trigonal Ca2YN2 (#164) by DFT (r2SCAN) => crystallographic density Dx 3.28 g/cm^3, E_compound − E_competing phases 12 meV atom⁻¹, cohesive energy (E_coh) 4.88 eV atom⁻¹, D(EF) 0.15 per eV per atom
MgPd5Te2 (I4/mmm) by DFT (PBEsol) => enthalpy of formation -0.44 eV atom⁻¹
orthorhombic LiAl3SnSb2 (#44) by DFT (r2SCAN) => ε∞ (r2SCAN) 12.34
HfTa2N2 (R-3m) by DFT (r2SCAN) => cell volume per atom 12.9 Å3/atom
orthorhombic Bi2TiO5 (#36) by r2SCAN with spin-orbit coupling => Rashba-like share of the spin pattern at the bottom of the conduction band (r2SCAN meta-GGA) 15 %, fraction of the CBM spin texture along a single axis (r2SCAN) 85 %, overall proportion of CBM spin polarization along one axis from r2SCAN 81 %, ΔE_valley (VBM, r2SCAN) 0.000 meV
Zn2HfTiN4 (Pmn21) by r2SCAN with the gap of HSE06, with independent particles => 532 nm k value of the film 0.00, optical constant n of the film at a wavelength of 532 nm 2.61
rhombohedral Bi2VTe4 (#166) by r2SCAN+rVV10 => frequency of the lowest-lying optical mode 28 cm⁻¹
rhombohedral Gd2Ir3Zn (#166) by DFT (r2SCAN) => enthalpy of formation -0.74 eV atom⁻¹
orthorhombic Rb2ErCl5 (#62) by PBE0 (remark: 4f levels left out) => PBE0 band gap 7.01 eV
orthorhombic TiGeO4 (#65) by hybrid DFT (HSE06) => calculated band gap 2.97 eV
LaGa2N3 (Cmc21) by TASK => calculated direct–fundamental bandgap difference (TASK) 0.22 eV
orthorhombic Rb2SnTe4 (#62), temperature: 300, mass of: Rb, mass: 132.9 by Boltzmann equation in r2SCAN+rVV10, with Rb's mass set to 132.9 => share of κ_lat due to interband phonon tunnelling at room temperature (r2SCAN, Boltzmann equation, mass substitution on one element) 38.27 %, r2SCAN BTE 4ph share of heat-carrying phonon scattering at room temperature with mass substitution on one element 16.9 %, phonon MFP at 50% κL accumulation at room temperature from the r2SCAN BTE with the atomic mass of one element modified 6.6 nm, κL along a at room temperature (BTE, r2SCAN, one element's mass modified) 0.23 W/mK, b-direction κph at room temperature from the Peierls–Boltzmann equation at the r²SCAN level, with one element assigned a different atomic mass 0.32 W/mK, r²SCAN Boltzmann transport lattice thermal conductivity κ_lat along c at room temperature with an artificial mass for one element 0.28 W/mK
monoclinic CaThTa2O8 (#5) by DFT (PBEsol) => crystallographic density Dx 8.27 g/cm^3
orthorhombic CdGa4ON4 (#36), temperature: 300 by DFT (r2SCAN) => lattice thermal conductivity along the c axis at room temperature (BTE, r2SCAN) 34.06 W/mK
rhombohedral Ge2TeSe (#160), wavelength: 670, thickness: 2500, diameter: 30, bias: 5, gap: HSE06, bands: semilocal by HSE06, with r2SCAN's spin-orbit correction => calculated photodiode Eg 0.62 eV
SnBi3Sb6 (R-3m) by r2SCAN+rVV10 => ħω_p,a 1.95 eV, plasma frequency ωp along b 1.95 eV, ħω_p,c 1.41 eV, maximum plasma frequency over all directions 1.95 eV
monoclinic Tl3BiF6 (#14) by DFT (r2SCAN) => net magnetization 0.00 μ_B/atom
CsVWO6 (Cc) by HSEsol => enthalpy of formation -2.35 eV atom⁻¹
monoclinic Cs11In2O6 (#14) by DFT (r2SCAN) => cell volume per atom 44.0 Å3/atom
(NO)(BF4) (P212121) by r2SCAN+rVV10 => shear modulus 8 GPa, E-modulus 22 GPa
tetragonal HgSiO3 (#82) by r2SCAN0, of the electrons alone, at long wavelengths => birefringence Δn 0.039, refractive index 1.527
monoclinic Se2S (#14), temperature: 900, bands: hse06, carriers: electrons, doping: 19 by phonons at Γ and the response to a field (r2SCAN) => static dielectric constant used in AMSET 7.4, effective polar optical phonon energy 4 meV
hexagonal LuHfTaO3 (#174) by DFT (r2SCAN) => enthalpy of formation -2.52 eV atom⁻¹
HfI2 (P63/mmc), carriers: holes by PBEsol, with HSE06's band energies => hole mobility along the highest-mobility axis (full matrix elements) 6200 cm2/V·s, basal-plane μp 6200 cm2/V·s, μh along c (tetragonal, trigonal or hexagonal) 3500 cm2/V·s, hole weighted mobility μw (mobility × DOS mass^(3/2)) 2400 cm2/V·s, momentum relaxation time τm for holes 1100 fs, abs(S) at nh = 10¹⁸ cm⁻³ (same model) 340 μV/K